MeOH adsorbed on bare bixbyite Y2O3(111), coverage 0.52 per nm², intact | rev-vdW-DF2//r2SCAN+rVV10 (remark: at best metastable, as a reacted form is lower in r2SCAN+rVV10) | electronic adsorption energy ΔE_ads, exothermic negative: -1.03 eV